Computed values

crystal; symmetry; system; theory; remark; result
amorphous Si2N2O surface model with NH2, OH and NH groups at respective areal densities of 1.7, 3.4 and 3.4 nm⁻²; -; reaction N-H* + PH3 → N-PH2* + H2, simulation cell cross-section 1.18 nm²; optB88-vdW//r2SCAN+rVV10; "not checked against measurements; its edge-sharing tetrahedra may be unusually reactive; one patch of a glass that a learned potential made; the slab has a lower form"; "energy of the adsorbed products relative to the separated reactants 0.11 eV; overall reaction energy, separated reactants to separated products 0.18 eV; product desorption energy 0.07 eV"
pyridine adsorbed on Si(100)-(2×1), with one Cl on each dimer atom; -; adsorbed as the whole molecule, 0.85 per square nanometre; r2SCAN+rVV10; -; "sum of the net atomic Bader charges over the adsorbate 0.02 e; vacuum level shift ΔE_vac due to adsorption -0.21 eV"
the reaction Si(CH3)(OH)* → CH3* + SiOH* on Mo(110); -; -; optB88-vdW//rev-vdW-DF2; the same calculation in rev-vdW-DF2 missed its lab check; activation barrier relative to the adsorbed reactant 0.63 eV
β-Ga2O3; C2/m; Mg on Ga's site, on the Ga site with 6 O neighbours at a mean 2.00 Å, net spin 2 μB at charge +1 and 1 μB at charge 0, in a metastable form at charge 0; DD-r2SCAN + one-dimensional multiphonon theory with HSE06 coupling; "the carrier changes its orbital on the way; the host also self-traps holes; from an extrapolated curve; near or past the s-wave limit, so it only shows fast capture; such values missed their lab check badly, and real capture can be far faster"; hole-capture cross section of the 0 charge state at 300 K, direct multiphonon process 1.3e-14 cm²
InGaZnO4 quenched into the amorphous state at 3 K ps⁻¹; -; "O atom (bonded to 1 In and 3 Zn; to 2 In and 1 Zn without the defect; 2.15 Å from the defect) at an O vacancy holding one H (charge -1; as H on metal; the missing O was bonded to 2 In and 1 Zn; nearest metals Zn at 1.4 Å, Ga at 1.5 Å, In at 2.4 Å, Zn at 2.9 Å and Zn at 3.5 Å)"; r2SCAN; "such values missed their lab check; a learned potential made the glass; metals trap two of the electrons, and in HSE06 such forms are almost never as stable as charge +1"; "¹⁷O quadrupole coupling constant (C_Q) -5.05 MHz; electric-field-gradient (EFG) asymmetry η 0.43"
bare (110)-oriented tungsten surface; -; ordered monolayer of the phosphonic acid C11H25O4P (R-PO(OH)2 → RPO3H* + ½ H2, R = 11-hydroxyundecyl); r2SCAN+rVV10 on rev-vdW-DF2 geometries; "not checked against measurements; a small difference, which magnifies errors"; "differential reaction energy per molecule from 3.54 to 4.04 molecules/nm² (negative = favorable) -3.9 eV; differential reaction energy per molecule from 4.04 to 4.72 molecules/nm² (negative = favorable) -5.1 eV"
8-formula-unit anatase TiO2 cell containing 2 substitutional Sc_Ti and 2 interstitial H_i; -; lowest-energy config. found, stress = 0, SG P-1, ideal anatase axes, a ≤ b; PBEsol; not checked against measurements; "cell parameter a 3.816 Å; b-axis lattice constant 3.820 Å; unit-cell edge length c 9.812 Å; cell volume per formula unit 35.75 Å^3; max(abs(α − 90°), abs(β − 90°), abs(γ − 90°)) 1.0 deg"
hydrogenated amorphous carbon (a-C:H, 36 at.% H, C96H54 cell); -; one HCl molecule, at the bottleneck in one periodic cell, closest contact 2.07 Å between H of the gas and H of the glass, opening centred 1.69 Å from the nearest atom of the undisturbed structure; rev-vdW-DF2 on r2SCAN+rVV10 geometries; "not checked against measurements; the glass is a bond-switching model; for the intact gas, which may also react with the glass"; "activation energy for permeation, from the gas phase to the top of the easiest path through the glass 1.88 eV; migration barrier from the lowest-energy site to the highest saddle point on the most favorable path through the glass 2.48 eV"
gas-phase electron-impact dissociative ionization ZnCl2 + e⁻ → Cl⁺ + ZnCl + 2e⁻; -; -; ωB97M-V//ωB97X-D3(BJ); not checked against measurements; thermochemical threshold at 0 K 17.39 eV
the gas-phase reaction Mg(CF3)2 → Mg(CF3) + CF3; -; -; PBE0-D3(BJ); -; "length of the Mg-C bond to the dissociating ligand before dissociation 2.140 Å; overall Wiberg-Mayer bond order between the leaving ligand and the rest of the complex 0.42; compliance-based force constant of the bond that breaks 151 N/m; atoms-in-molecules (AIM) charge on the leaving ligand in the reactant -0.80 e; electronic dissociation energy to unrelaxed fragments 282 kJ/mol"
bare Cu(111); -; "MoO2Cl2 adsorbed on a full inhibitor layer of acetylacetone (enol) (bound by Hacac → C5H7O2* + ½ H2; 2.7 per nm²), less one molecule per cell,, 1.48 nm² cell"; r2SCAN+rVV10; not checked against measurements; adsorption energy for molecular (undissociated) adsorption, negative if favorable -1.96 eV
the reaction CH3NH2* → CH3NH* + H* on Al-terminated RuAl(100); -; -; harmonic transition-state theory on r2SCAN+rVV10//rev-vdW-DF2; the same calculation in rev-vdW-DF2 missed its lab check on barriers; "common logarithm of the rate constant of the back reaction in s⁻¹ per site, at 300 °C and unit coverages 4.2; reactive sticking coefficient at 300 °C (log10) -1.5"
hcp Ti; -; titanium vacancy hopping, path: a nearest-neighbour hop in the basal plane; RPBE; -; migration energy ΔEm 0.60 eV
gas-phase reaction Ti(NMe2)3(NSi2H6) → Ti(NMe2)3 + NSi2H6; -; NSi2H6: disilylamido; a collision-limit estimate on ωB97M-V//PBE0-D3(BJ); "not checked against measurements; unsure, as CCSD(T) disagrees"; "maximum possible log10 k∞ at 200 °C, k∞ in s⁻¹ -25.8; maximum possible log10 k∞ at 300 °C, k∞ in s⁻¹ -17.8; maximum possible log10 k∞ at 400 °C, k∞ in s⁻¹ -12.3"
polar orthorhombic (Pca21) ZrO2 with Ti on 12.5% of the cation sites; -; (111) film at -2% biaxial strain, one quasi-random Zr28Ti4O64 cell; r2SCAN+rVV10; -; "mass density ρ 6.023 g/cc; effective phonon frequency of the polar modes 305 cm^-1"
3C-SiC (F-43m) at a substitutional Ga doping level of 4.5×10²⁰/cm³ (0.926% of C sites); -; neutral dopants in a periodic supercell, undoped r2SCAN lattice parameters, without SOC; TASK on r2SCAN geometries; not checked against measurements; "calculated mean energy of the minority-spin in-gap impurity band above the valence band maximum 1.15 eV; calculated bottom of the in-gap minority-spin impurity band, measured from the valence band maximum 1.10 eV; calculated E_top − E_VBM of the minority-spin in-gap impurity band 1.21 eV; occupation of the minority-spin impurity band in the band gap 67 %; projection of the spin-down (minority) in-gap impurity band onto the Ga atom 30 %; projection of the spin-down (minority) in-gap impurity band onto the atoms adjacent to Ga 25 %"
gas-phase reaction Sn(nBu)Cl3 → SnHCl3 + C4H8; -; C4H8: 1-butene; PBE0-D3(BJ); -; "transition-state imaginary wavenumber (magnitude) 866 cm^-1; TS C-H bond distance (cleaving bond) 1.811 Å; TS Sn-C bond distance (cleaving bond) 2.230 Å; Sn···H separation in the TS structure for the nascent bond 1.823 Å"
near-interfacial V_O in an amorphous HfO2/InGaZn4O7 bilayer, both layers amorphous; -; z = 5.5 Å into a-HfO2 (z = 0 at interface 2), bonding neighbors: 4 Hf, EF = 0 at the a-InGaZn4O7 VBM, O2 molecules as chemical potential reference; HISS; "one site in one model; a nearby site is lower; a lower state of another sort isn't counted; not converged with the cell's size; a lower structure may be missing; not checked against measurements"; E_form(q = +2) -2.56 eV
Si0.5Ge0.5(100) with all dimers as OH–Si–Ge–H, alternating in orientation along the row; -; "surface Si atom (bonded to O and 2 Ge, and to O of the adsorbate; 1.2 Å below the adsorbate-free surface's top heavy atom) beside reacted O3 (split into 3 × O (on Si)), adsorbed at a surface density of 0.82 × 10¹⁴ per cm²"; r2SCAN on r2SCAN+rVV10 geometries; "one random arrangement of the alloy; other products may be lower"; "Bader effective charge of silicon in the ground state 1.88 e; q_Bader(Si) with the core hole (hole charge included) 1.40 e"
gaseous SnH(OMe)2; -; name: hydridodimethoxotin; ωB97X-D3(BJ); -; "Sn–H distance (center to ligand) 1.726 Å; Sn–O distance (center to ligand) 1.971 Å; smallest H–Sn–O valence angle 104 deg; widest H–Sn–O angle 105 deg; angle between two Sn–O bonds 106 deg"
the gas-phase reaction Ca(MeCp)2 → Ca(MeCp) + MeCp; -; -; CCSD(T)//PBE0-D3(BJ); not checked against measurements; BDE_298 382.5 kJ/mol
organosilicate glass (SiCOH) with CH3/Si = 2/3 (Si27C18O45H54 model); -; reaction Si-O + H2O → Si-OH + H-O of one molecule with one Si-O bond, pre-reaction complex at one representative 1.62 Å Si–O bond, attacked Si coordinated by 3 O and 1 C, leaving O by 2 Si, Si–O–Si angle 150°; r2SCAN+rVV10; the glass is a bond-switching model; "Si–O distance (attacked atom to leaving atom) 1.62 Å; distance between the attacked Si and the O of the molecule 3.30 Å; distance between the O of the molecule and the transferred H 0.97 Å; separation between the departing oxygen and the hydrogen being transferred 3.47 Å"
hydroxylated (-111) surface of monoclinic ZrO2, with 4.5 bridging OH groups per nm²; -; "reaction O-H* + Zr(NMe2)4 → O-Zr(NMe2)3* + HNMe2 (Zr(NMe2)4 = tetrakis(dimethylamido)zirconium) at a full inhibitor layer of bis(dimethylamino)dimethylsilane (bound by SiMe2(NMe2)2 + H* → SiC4H12N* + C2H7N; 2.3 per nm²), A = 1.33 nm², P = 10 Pa"; transition-state theory on r2SCAN+rVV10; "not checked against measurements; from a constrained structure, not a true saddle; the final products' energy is unknown; the reference layer relaxed to a lower form; with estimated vibrations"; "log10 of the net rate per site in s⁻¹ at 150 °C, for this reaction in the absence of competing ones -61.7; log10 of the net rate per site in s⁻¹ at 250 °C, for this reaction in the absence of competing ones -51.5; log10 of the net rate per site in s⁻¹ at 350 °C, for this reaction in the absence of competing ones -44.5"
isolated neutral Ar–Re atom pair; -; lowest-energy electronic solution found, vs. two non-interacting atoms; scalar-relativistic LDA; "not checked against measurements; lacks spin-orbit coupling, which matters here"; "E_int at R = 1.6 Å 10.85 eV; E_int at R = 1.8 Å 4.830 eV; E_int at R = 2 Å 2.401 eV; E_int at R = 2.2 Å 1.155 eV; E_int at R = 2.4 Å 0.580 eV; E_int at R = 2.6 Å 0.286 eV"